First-principles data

compound, space group, case, method, remark, result
Y8InAl2, "Immm, #71", -, r2SCAN meta-GGA, -, calculated electronic band gap 0.0 eV
YSc3Ru2, "P4/mmm, #123", 99Ru Mössbauer spectrum, r2SCAN meta-GGA, -, "δIS (Ru, rel. to Ru metal) -0.07 mm/s; e²qQ for Ru 0.27 mm/s; electric field gradient (EFG) Vzz at ruthenium nuclei 3.53 ×10²¹ V/m²; quadrupole asymmetry parameter for ruthenium 0.00"
Ho2Te5, "Cmcm, #63", -, r2SCAN+rVV10, -, modulus of rigidity 26.7 GPa; elastic modulus (E) 68.4 GPa; Poisson ratio 0.28; theoretical density 7.90 g/cm3; bulk modulus (K) 49.3 GPa; universal anisotropy index A^U 1.3
MgNiSn3, Cmmm, -, r2SCAN meta-GGA, -, "CIELAB lightness 82; color coordinate a* -1; CIE 1976 b* coordinate 3; CIE 1976 a,b chroma 3"
Cs2InVI6, C2/m, -, r2SCAN+U+rVV10, -, hole effective mass at 14° from the a axis 0.43 mₑ; b-axis hole effective mass 0.52 mₑ; effective hole mass along a direction tilted 14° from the normal to the a–b plane 0.53 mₑ
beta-CdUO4, -, -, r2SCAN meta-GGA, -, compression modulus 133 GPa
SrCu2GeSe4, "Ama2, #40", -, r2SCAN meta-GGA, -, average Bader volume per Sr atom 19.9 Å^3; average Bader volume per Cu atom 15.1 Å^3; average Bader volume per Ge atom 16.2 Å^3; average Bader volume per Se atom 31.1 Å^3
LaGeTeO6, "P312, #149", -, r2SCAN meta-GGA, -, elastic modulus c11 236 GPa; elastic modulus c12 146 GPa; elastic modulus c13 93.7 GPa; elastic modulus c33 173 GPa; elastic modulus c44 56.0 GPa; elastic modulus c15 -18.1 GPa
Sc10Ga3Te3, "P-62m, #189", -, r2SCAN meta-GGA, -, Te 5s electron count per atom (filled states) 1.6; DOS-weighted average of E − EF over occupied Te 5s states -13.07 eV; Te 5p electron count per atom (filled states) 4.4; DOS-weighted average of E − EF over occupied Te 5p states -4.85 eV
Sr3Pt3In, "C2/m, #12", -, r2SCAN meta-GGA, -, electric field gradient (EFG) Vzz at indium nuclei 4.27 ×10²¹ V/m²; quadrupole asymmetry parameter for indium 0.36; In quadrupolar coupling constant CQ (absolute value) 79.7 MHz; highest NQR transition frequency for In 13.1 MHz
Ti3Cu4Ga4, Immm, -, r2SCAN meta-GGA, -, ΔEf -0.3 eV atom⁻¹
Sc2Si, "P4/nmm, #129", -, r2SCAN meta-GGA, -, average Bader volume per Sc atom 13.0 Å^3; average Bader volume per Si atom 33.0 Å^3
RaGa2Br6, "R3, #146", -, r2SCAN+rVV10, -, V/N 36 Å3/atom
Au2InGa2, "P21/m, #11", -, r2SCAN meta-GGA, -, Ga 4s electron count per atom (filled states) 1.3; DOS-weighted average of E − EF over occupied Ga 4s states -6.24 eV; Ga 4p electron count per atom (filled states) 2.1; DOS-weighted average of E − EF over occupied Ga 4p states -3.89 eV
Y3NbAl8, "R3m, #160", -, r2SCAN meta-GGA, "metallic, and in good metals electrons carry most of the heat", B/G ratio 1.24; longitudinal wave speed cL 6.95 km/s; transverse acoustic velocity 4.33 km/s; Debye velocity 4.77 km/s; characteristic Debye temperature Θ 533 K; theoretical minimum κL 1.2 W/(m·K)
ScCoRu2C, P4/mmm, -, r2SCAN meta-GGA, -, average Bader volume per Sc atom 9.7 Å^3; average Bader volume per Co atom 11.8 Å^3; average Bader volume per Ru atom 16.9 Å^3; average Bader volume per C atom 7.9 Å^3
Fr2RbAmCl6, "Fm-3m, #225", -, HSE06 hybrid DFT, -, calculated electronic band gap 3.1 eV
C5H5NCl2, "P21/m, #11", -, r2SCAN+rVV10, -, slope of Eg versus pressure 42.5 meV/GPa; calculated dE_g/d ln V -0.58 eV; calculated volume deformation potential of the minimum direct band gap -0.65 eV; bulk modulus (K) 13.6 GPa
TaPd5Pt2, "Pbam, #55", -, r2SCAN meta-GGA, -, V/N 15 Å3/atom
CoSbO4, "Cmmm, #65", -, r2SCAN with spin–orbit coupling, -, valence-band spin splitting 0.00 meV; coefficient α of the SOC-induced valence-band spin splitting 0.00 eV Å; spin splitting ΔCB 0.00 meV; CB spin-splitting coefficient α 0.00 eV Å
La2RhIrSn4, "Amm2, #38", -, r2SCAN meta-GGA, -, 450 nm reflectance 39 %; 550 nm reflectance 45 %; 633 nm reflectance 48 %; 650 nm reflectance 48 %
Ca5Mg3, "P4/mmm, #123", -, r2SCAN meta-GGA, -, PDOS(EF) of calcium 3d orbitals per eV per atom of Ca 0.88
NaTl2GaI4, "P2/m, #10", -, r2SCAN+rVV10, -, electron band mass 0.31 mₑ
TaNb2Pd8, "C2/m, #12", -, r2SCAN meta-GGA, -, "abs. cross section per particle volume (small sphere in water, 400–700 nm) 9.2 μm²/μm³; abs. cross section per particle volume (small sphere in water, 700–1350 nm) 4.1 μm²/μm³"